Simulation summary

With r²SCAN+U, we obtain for PaMo4O12 [I4/mmm] a total DOS at the Fermi energy calculated with SOC of 0.21 per eV per atom.

Calculations on ScHf2P3 [Pnma, No. 62] with r2SCAN yield a total DOS at the Fermi energy calculated with SOC of 0.36 per eV per atom and an atomisation energy per atom including spin-orbit effects of 5.87 eV/atom.

With r2SCAN, we obtain for RhSnBi [F-43m, No. 216] a total DOS at the Fermi energy calculated with SOC of 0.45 per eV per atom.

With r2SCAN, we obtain for La2IrZn7 [P-4m2, No. 115] a total DOS at the Fermi energy calculated with SOC of 0.54 per eV per atom and an atomisation energy per atom including spin-orbit effects of 2.81 eV/atom.

With r2SCAN, we obtain for Ti2TaCu6 [P6/mmm, No. 191] a total DOS at the Fermi energy calculated with SOC of 0.44 per eV per atom and an atomisation energy per atom including spin-orbit effects of 4.53 eV/atom.

With r2SCAN, we obtain for LaNiPtGa2 [P4/nmm, No. 129] a total DOS at the Fermi energy calculated with SOC of 0.56 per eV per atom.

With r2SCAN, we obtain for Rb3LiTl2F9 [P-3m1, No. 164] a total DOS at the Fermi energy calculated with SOC of 0.10 per eV per atom.

With r2SCAN, we obtain for VAu [C2/m, No. 12] a total DOS at the Fermi energy calculated with SOC of 0.62 per eV per atom.

With r2SCAN, we obtain for Ca2IrZn3Ge4 [P-4m2, No. 115] a total DOS at the Fermi energy calculated with SOC of 0.38 per eV per atom.

With r2SCAN, we obtain for Hf10Ge7 [P-31m] a total DOS at the Fermi energy calculated with SOC of 0.44 per eV per atom.

With r2SCAN, we obtain for PtCuGa4 [P4/mmm, No. 123] a total DOS at the Fermi energy calculated with SOC of 0.33 per eV per atom.

Calculations on Ca4Au3Ga [Pmm2, No. 25] with r2SCAN yield a total DOS at the Fermi energy calculated with SOC of 0.62 per eV per atom.